[hybrid DFT (HSE06)] IrSbTe [P213], (001) surface, 6.4 Å film: calculated band-gap energy = 0.83 eV